{"formula": "ZrFeSn2", "sg": "Pbam, No. 55", "xc": "r2SCAN meta-GGA", "net spin moment [Bohr magnetons per atom]": 0.00}